Computed values

With r²SCAN, we obtain for imiterite (Ag2HgS2) a magnetization M of 0.0 μB per atom.
With r²SCAN, we obtain for ordered Rb0.5Na1.5O (P2_1/m, monoclinic) a computed band gap of 2.6 eV.